compound; space group; case; theory; remark; result
bixbyite indium oxide; Ia-3; Si_{In}-N_{O}, charge +3, spin 1/2, on the In site with 6 O at a mean 2.19 Å, about C1 symmetry, nucleus: Si with 4 O at 1.73 to 1.82 Å and 1 N at 1.79 Å, part of the defect, 1.79 Å from the atom with the most spin; HSE06 hybrid DFT; the isotropic part lacks core polarization; "eigenvalue of A(²⁹Si) closest to zero 32.9 MHz; ²⁹Si A-tensor principal component of second-largest magnitude 33.3 MHz; ²⁹Si principal hyperfine coupling constant of largest magnitude 33.6 MHz"
the reaction Ru(acac)2* + H* → Ru(acac)* + Hacac* on Ru/Si-terminated CsCl-type RuSi(110); -; Hacac: acetylacetone (enol), acac: acetylacetonate; rev-vdW-DF2; "the surface itself rearranges; the barrier may be too low, as DFT didn't follow the whole path; DFT didn't follow the whole path"; "Ru-O separation at the saddle point for the dissociating bond 3.05 angstrom; O–H distance in the transition state, forming bond 1.21 angstrom; absolute value of the transition-state imaginary frequency, frozen slab 838 1/cm; net charge on the adsorbate at the saddle point (Bader partitioning) -1.18 e; ZPE difference between transition state and initial state -0.08 eV"
Ti5Si3; P63/mcm; O trapped at a vacancy of Ti, the lowest of the inequivalent Ti sites, O next to 5 Ti, including the vacancy's formation, O taken from H2O with release of H2, removed Ti referred to the pure element; PBEsol on rescaled r2SCAN geometries; "not checked against measurements; a site further from the vacancy may bind it more"; "heat of solution without zero-point correction 0.56 eV; ZPE-corrected solution energy (ZPE from r2SCAN) 0.33 eV"
211 MAX phase Ta2AlC; -; r2SCAN-relaxed structure; r2SCAN with spin–orbit coupling; -; average Fermi velocity 6.79 ×10⁵ m/s
alpha-gallium nitride; -; point defect Na_{Ga}, global-minimum configuration found for each charge state; HSE06 hybrid DFT; not checked against measurements; "lowest eigenvalue of the elastic dipole tensor in charge state -2, with the Fermi level at the VBM (positive for lattice expansion) 9.8 eV; P_2 (principal elastic dipole components ordered P_1 ≤ P_2 ≤ P_3, positive = expansive), q = -2, E_F = E_VBM 9.8 eV; largest principal elastic dipole component, q = -2, Fermi level referenced to and set at the VBM (positive sign for lattice dilation) 12.0 eV"
HfF4(100); -; top Hf atom (originally bonded to 6 F) carrying 3 acac (the surface has 3 F fewer), in-plane supercell area: 1.52 nm2; r2SCAN+rVV10; a state may be metastable; "atomic charge of Hf from Bader analysis 2.90 e; overall QTAIM (Bader) charge of the ligands -1.78 e; outward atomic displacement of Hf 0.37 angstrom; length of the shortest bond between Hf and a surface atom 2.10 angstrom; N_b(Hf–surface), remaining 4"
BHOC(CH3)(CHC(CH3)(O))* on Mo(111); -; -; RPBE//rev-vdW-DF2; the same calculation in rev-vdW-DF2 missed its lab check; E_form using BH3, H2O, CH4 and H2 gases as references 3.50 eV
the aqueous cleavage of the Ti-N bond of Ti(NH2)3-NHTi(NH2)3 (a cluster model of a nitrogen-rich nitride of Ti) by F⁻; -; 3 further explicit waters, etchant at 1 mol/L, a path on which the metal first binds the new group; ωB97M-V/C-PCM//B3LYP-D4; "this method missed its lab check; the change with temperature is unreliable; rough, as its top isn't a saddle; the metal has fewer neighbors than in many solids, so may react far more easily than its film; the metal may hold too few waters; ωB97M-V's barriers on metals are below measured ones; forms with a further bridge, which can be much lower, were left out"; log10 of the Eyring rate constant per bond (s⁻¹) at 80 °C and 1 M etchant 8.1
an isolated pair of neutral Mg and Hg atoms; -; lowest electronic state found, spin-unrestricted; scalar-relativistic r2SCAN; -; "number of spin-up minus spin-down electrons with the atoms 2.2 Å apart 0.00; number of spin-up minus spin-down electrons with the atoms 2.4 Å apart 0.00; number of spin-up minus spin-down electrons with the atoms 2.6 Å apart 0.00; number of spin-up minus spin-down electrons with the atoms 2.8 Å apart 0.00; number of spin-up minus spin-down electrons with the atoms 3 Å apart 0.00"
ScRuSi; Pnma; -; r2SCAN meta-GGA; not checked against measurements; fraction of the Fermi surface area on open sheets 100 %
a-InGaZnO (In:Ga:Zn = 1:2:1); -; "Zn atom (bonded to 4 O; 3.58 Å from the defect) at interstitial H (charge -1; as a hydroxyl; nearest metals Ga at 2.5 Å, Ga at 2.6 Å, Ga at 2.6 Å, In at 2.7 Å and Ga at 3.4 Å)"; LAK on r2SCAN geometries; "such values missed their lab check; a learned potential made the glass; metals trap two of the electrons, and in HSE06 such forms are almost never as stable as charge +1; includes a lasting rearrangement of the glass"; electric quadrupole interaction constant C_Q(⁶⁷Zn) 18.3 MHz
H abstraction from adsorbed cyclo[CH2CH2CH2CH2CH2CH2] giving adsorbed cyclo[CH2CH2CH2CH2CH2CH] and adsorbed H on Si-terminated C54-TiSi2(111); -; -; rev-vdW-DF2; not checked against measurements; energy change of the surface reaction, each species adsorbed on its own 0.09 eV
HfZrO4; Pc; F on O's site next to N on O's site, an ordered alloy, in its lowest form at each charge; HSE06 hybrid DFT; not checked against measurements; "change in defect formation energy at -1.5% volumetric strain under hydrostatic deformation, charge state +2, Fermi level at the VBM 114 meV; change in defect formation energy at +1.5% volumetric strain under hydrostatic deformation, charge state +2, Fermi level at the VBM -124 meV; formation energy at -2% (001) biaxial strain relative to the unstrained crystal, charge state +2, Fermi level at the valence band maximum 151 meV; formation energy at +2% (001) biaxial strain relative to the unstrained crystal, charge state +2, Fermi level at the valence band maximum -184 meV; strain-induced shift in formation energy for charge state q = +2 with E_F at the valence band maximum, uniaxial stress along [100], ε = -1% 11 meV; strain-induced shift in formation energy for charge state q = +2 with E_F at the valence band maximum, uniaxial stress along [100], ε = +1% -14 meV"
gas-phase dissociation HfCl(NMe2)3⁻ → Hf(NMe2)3⁻ + Cl; -; -; ωB97M-V//ωB97X-D3(BJ); "not checked against measurements; the ion is at best metastable; a dipole-bound anion wouldn't show in this basis"; dissociation energy D_0 5.19 eV
Gd-doped, O-deficient tetragonal Hf0.5Zr0.5O2 (P42/nmc) with Gd on 6.25% of cation sites and compensating vacancies on 1.56% of O sites; -; 0% biaxial strain relative to the polar phase's (111) plane, lowest-energy orientation for this phase, one Hf15Zr15Gd2O63 SQS cell; r2SCAN+rVV10; "not checked against measurements; the tetragonal cell is distorted, and is tetragonal only on average; 4f levels left out"; computed E_g (counting any defect levels) 4.4 eV
(101) surface of α-cristobalite SiO2 with 4.9 Q³ silanols per nm²; -; "reaction O-SiH3* + NH2 → O-SiH2* + NH3 (hydrogen abstraction by a radical; following O-H* + SiH3(NiPr2) → O-SiH3* + HNiPr2; the grafted Si is bonded to one O of the surface), computational cell spanning 1.63 nm^2"; transition-state theory on r2SCAN+rVV10; "not checked against measurements; depends by tenths of an eV on whether the radical is hydrogen-bonded; depends on whether the radical takes a hydrogen bond"; "log_10 r for barrier crossing from the gas phase (r in s⁻¹ per unoccupied site, p = 1 Torr, T = 100 °C) 4.7; log_10 r for barrier crossing from the gas phase (r in s⁻¹ per unoccupied site, p = 1 Torr, T = 200 °C) 4.1; log_10 r for barrier crossing from the gas phase (r in s⁻¹ per unoccupied site, p = 1 Torr, T = 300 °C) 3.7; log_10 r for barrier crossing from the gas phase (r in s⁻¹ per unoccupied site, p = 1 Torr, T = 400 °C) 3.5; log10(k_f/s⁻¹) at 100 °C starting from the adsorbed pre-reaction complex 8.6; log10(k_f/s⁻¹) at 200 °C starting from the adsorbed pre-reaction complex 9.1"
free-standing (111) slab of polar orthorhombic (Pca21) ZrO2 with 8 cation layers; -; polar axis [001], H2O-covered surfaces (4 H2O/46 Å² each); r2SCAN on r2SCAN+rVV10 geometries; "not checked against measurements; some molecules are loosely bound and turn easily; sensitive to the arrangement of H"; vacuum level offset ΔE_vac (positive polar face minus negative polar face) -4.23 eV
bare TiN (100) substrate; -; C atom (bonded to 2 H, C and S) of intact adsorbed BuSH, surface coverage 0.86 nm⁻²; PBEsol ΔSCF on r2SCAN+rVV10 geometries; "its lab check passed, but had no case like this; the hole is probably overscreened in this small cell"; C 1s core-level binding energy relative to E_F (calibrated against one experimental peak) 286.39 eV
O-site vacancy in 1:2 In:Zn amorphous oxide (cation atomic ratio); -; site average; DD-PBE0; "a learned potential made the glass; not checked against measurements; leaves out sites that trap nothing, so probably too deep for the whole film; some of its traps are shallow in r2SCAN, and may ionise in a larger cell"; "(0/2+) defect level below the bottom of the conduction band 0.05 eV; CTL (+2/0) depth from the CBM, including any downhill hop at each charge -0.20 eV; depth of the +2/0 charge-transition level below the conduction-band minimum, same site for both charge states 0.20 eV"
gas-phase dissociation TaF5(py) → TaF4(py) + F; -; py: pyridine; ωB97M-V//ωB97X-D3(BJ); not checked against measurements; D_0 6.29 eV
the gas-phase dissociative ionization e⁻ + RhCp(CO)(PH3) → RhCp(PH3)⁺ + CO + 2 e⁻; -; -; ωB97M-V//ωB97X-D3(BJ); not checked against measurements; thermochemical reaction threshold ΔE(0 K) 8.31 eV
C2H4 adsorbed on Ru(0001), with a quarter layer of O in hcp hollows (2×2); -; coverage 0.99 per nm², intact; vdW-DF2; -; shortest bond from adsorbate C to surface Ru 2.58 angstrom
bcc Mo(110) / W-terminated W5Si3-type W5Si3(110) junction; -; stack order bottom → top, 18:4 coincidence-lattice match, strained by at most 2.3%, twist angle 7° between consecutive crystals' close-packed rows; r2SCAN + Landauer transport; "this method missed its lab check on sharp joins of pure metals; an idealized interface; may not be converged"; "resistance–area product (RA) 2.71 fΩ m²; mean electron reflection probability for incidence from the lower Mo 78.7 %; mean electron reflection probability, upper W5Si3 side 51.1 %; Landauer conductance per unit cross-sectional area 0.2399 ×10¹⁵ S/m²"
La/Nb-codoped ZrO2 in the antipolar Pbca phase, 3.12 cation% La and 3.12 cation% Nb; -; zero pressure, one Zr30LaNbO64 SQS; DFT (PBEsol); not checked against measurements; computed E_g (counting any defect levels) 3.1 eV
InGaZnO4 in the amorphous phase; -; "Ga atom (bonded to 4 O; 3.97 Å from the defect) at interstitial H (charge -1; as H on metal; nearest metals Zn at 1.6 Å, In at 2.1 Å, Zn at 2.8 Å, In at 3.0 Å and Ga at 3.3 Å)"; LAK on r2SCAN geometries; "such values missed their lab check; a learned potential made the glass; usually not the lowest form at this charge"; C_Q (e²qQ/h) of ⁷¹Ga 6.1 MHz
Ir(111) with an adatom; -; reaction Ir* + 3 Hacac(g) → Ir(acac)3(g) + 1.5 H2(g) at the added Ir atom (originally bonded to 3 Ir), 1.59 nm² cell; RPBE//r2SCAN+rVV10; "not checked against measurements; its electronic state is in doubt"; overall energy of reaction per atom etched 0.08 eV
hydrogenated amorphous silicon carbide (SiC:H) with 42% H (modelled as Si40C44H60); -; one CO2 molecule, at one cell's bottleneck, centred 1.45 Å from the nearest atom of the undisturbed glass, closest contact O to H 2.07 Å; r2SCAN+rVV10; "the glass is a bond-switching model; for the intact gas, which may also react with the glass; the barrier is only a lower bound for its path"; "distance covered in the barrier-crossing hop 1.2 angstrom; net displacement of the most displaced host atom in the barrier-crossing event 2.0 angstrom; single-hop migration barrier from the shallower site (coarser settings) 0.07 eV; energy barrier for that single jump from its lower-energy side at coarser settings 0.19 eV"
PI2 + O⁻ channel of DEA to gaseous POI2; -; -; B2GP-PLYP-D3(BJ)//ωB97X-D3(BJ); not checked against measurements; thermochemical reaction threshold ΔE(0 K) 3.45 eV
subsurface P_i in Rh(110); -; P coverage of 1.6 atoms/nm², most favorable site 2.15 to 4.3 Å beneath the surface; BEEF-vdW on rescaled rev-vdW-DF2 geometries; "the same calculation in rev-vdW-DF2 missed its lab check on pure metals; metastable, as a structure with a displaced host atom lies lower"; "reaction energy ΔE for PH3(g) → absorbed P + 3/2 H2(g) (ΔE < 0 exothermic) 0.59 eV; energy with respect to surface-adsorbed P 3.02 eV"
reactant complex of the gas-phase reaction Ru(cyclo[CHCHCHCHN])(EtCp) + SiF(OSiH3)3 → Ru(EtCp)F + Si(OSiH3)3(cyclo[NCHCHCHCH]); -; "singlet; second reactant: a molecular model of a fluoride; surface modeled: silica"; PBE0-D3(BJ)//ωB97X-D3(BJ); not checked against measurements; H_rel (298 K, separated reactants as zero) -34.8 kJ mol⁻¹
gas-phase reaction [GaMe2Cl]2 → 2 GaMe2Cl; -; -; CCSD(T)//PBE0-D3(BJ); -; ΔH_diss at 298 K 108.4 kJ mol⁻¹
complex between the products MoO2F and HF of the gas-phase MoO2F2 + H abstraction reaction; -; S = 1/2; ωB97X-D3(BJ); -; "distance between the Mo and F atoms whose bond is broken in the reaction 2.23 angstrom; molybdenum-fluorine bond order from Mayer analysis for the bond that the reaction breaks 0.28; r(H–F) for the bond made in the reaction 0.98 angstrom; H-F Mayer bond order (bond formed by the reaction) 0.79"